Calculated properties

TASK predicts that V_O near the a-Y2O3/a-SiO2 interface (site in the amorphous Y2O3 film, 1.3 Å off interface 1, CN = 4 (Y)) (remark: one site in one model; not converged with the cell's size; a lower structure may be missing; the same calculation in HSE06 missed its lab check) has a transition level above valence band of amorphous Y2O3 (+2/+1) of 3.26 eV.